DFT results

When tetragonal PtS (-1.5% uniaxial strain along [001]) is calculated with DFT-r2SCAN, the mean transverse strain is 0.708 %. We ran DFT-PBEsol on D022 VAl$_3$ (-2.4% uniaxial strain along [110]) and found that its mean transverse strain is 0.272 %.